Formula; Space group; Functional; Result
CuMoTeO6; P2_12_12; DFT-HSE06; maximum absolute local magnetic moment on Cu (atomic-sphere integration) 0.78 μB
Ba2GdMoO6; C2/m; DFT-HSE06; "maximum absolute local magnetic moment on Gd (atomic-sphere integration) 6.85 μB; maximum absolute local magnetic moment on Mo (atomic-sphere integration) 0.50 μB"
Hf2IrN2; I4/mmm; DFT-HSE06; maximum absolute local magnetic moment on Ir (atomic-sphere integration) 0.35 μB
Sc2PdGe2; C2/m; DFT-HSE06; maximum absolute local magnetic moment on Sc (atomic-sphere integration) 0.14 μB